Computed values

Q: What does transition-state theory on r2SCAN+rVV10 (no better than guessing on published processes) give for the initial uptake of bis(ethylcyclopentadienyl)ruthenium with no inhibitor on bare Ru(0001) versus amorphous TiO2 with 4.1 OH per nm² (precursor at 10 Pa) (remark: this method missed its lab check on sticking probabilities; first steps on ideal surfaces, not a film's selectivity; one patch of a glass that a learned potential made; this approach missed its lab check on selectivity; uptake on Ru(0001) may be too high)?
A: The log10 of the uptake rate on Ru(0001) over that on TiO2 (250 °C) is 11.3 and the log10 of the uptake rate on Ru(0001) over that on TiO2 (350 °C) is 9.8.